DFT results

Calculations on Nd2Zr2O5S2 in No. 139 with r2SCAN shifted to the HSE06 gap yield a refractive index at 589 nm (across c) of 2.28 and a refractive index at 589 nm (along c) of 2.27.
Calculations on Ca11Mn2N10 in No. 8 with r2SCAN shifted to the HSE06 gap yield a refractive index at 589 nm (at 12° from c) of 2.29, a refractive index at 589 nm (along b) of 2.30 and a refractive index at 589 nm (at 15° from a) of 2.41.
With r2SCAN shifted to the HSE06 gap, we obtain for CuCdF5 in P-1 a refractive index at 589 nm (at 50° from b) of 1.76, a refractive index at 589 nm (at 41° from a) of 1.85 and a refractive index at 589 nm (at 4° from c) of 1.90.
Calculations on CuPdO3 in No. 2 with r2SCAN shifted to the HSE06 gap yield a refractive index at 589 nm (at 34° from a) of 3.59, a refractive index at 589 nm (at 8° from b) of 3.64 and a refractive index at 589 nm (at 32° from c) of 3.65.
With r2SCAN shifted to the HSE06 gap, we obtain for BaGeF6 in R-3 a refractive index at 589 nm (across c) of 1.49 and a refractive index at 589 nm (along c) of 1.51.
With r2SCAN shifted to the HSE06 gap, we obtain for KSc5S8 in No. 12 a refractive index at 589 nm (at 16° from c) of 2.55, a refractive index at 589 nm (at 31° from a) of 2.64 and a refractive index at 589 nm (along b) of 2.71.
With r2SCAN shifted to the HSE06 gap, we obtain for CaMg(SO4)2 in No. 164 a refractive index at 589 nm (across c) of 1.60 and a refractive index at 589 nm (along c) of 1.61.
Calculations on Sr3GaRhO6 in No. 167 with r2SCAN shifted to the HSE06 gap yield a refractive index at 589 nm (across c) of 2.06 and a refractive index at 589 nm (along c) of 2.22.
With r2SCAN+rVV10 shifted to the HSE06 gap, we obtain for LiPaS3 in No. 12 a refractive index at 589 nm (perpendicular to the ab plane) of 2.52, a refractive index at 589 nm (along b) of 2.71 and a refractive index at 589 nm (along a) of 2.71.
With r2SCAN+rVV10 shifted to the HSE06 gap, we obtain for BaAlSbSe4 in P21/m a refractive index at 589 nm (at 4° from c) of 2.85, a refractive index at 589 nm (nearly perpendicular to the bc plane) of 2.89 and a refractive index at 589 nm (along b) of 2.93.
Calculations on Fr2RbAt3 in P-3m1 with r2SCAN shifted to the HSE06 gap + SOC yield a refractive index at 589 nm (across c) of 1.90 and a refractive index at 589 nm (along c) of 1.91.
With r2SCAN+U shifted to the HSE06 gap, we obtain for CuNiAlF6 in No. 163 a refractive index at 589 nm (across c) of 1.59 and a refractive index at 589 nm (along c) of 1.58.
With r2SCAN shifted to the HSE06 gap + SOC, we obtain for Ba2Cd2O2TeS in No. 156 a refractive index at 589 nm (across c) of 2.44 and a refractive index at 589 nm (along c) of 2.27.
Calculations on NpI2Br2 in No. 10 with r2SCAN+rVV10 shifted to the HSE06 gap yield a refractive index at 589 nm (at 44° from a) of 2.18, a refractive index at 589 nm (along b) of 2.24 and a refractive index at 589 nm (at 42° from c) of 3.64.
With r2SCAN+rVV10 shifted to the HSE06 gap, we obtain for RbCaBiCl6 in No. 163 a refractive index at 589 nm (across c) of 1.82 and a refractive index at 589 nm (along c) of 1.79.
Calculations on CeInTe2 in No. 166 with r2SCAN+rVV10 shifted to the HSE06 gap yield a refractive index at 589 nm (across c) of 3.88 and a refractive index at 589 nm (along c) of 4.05.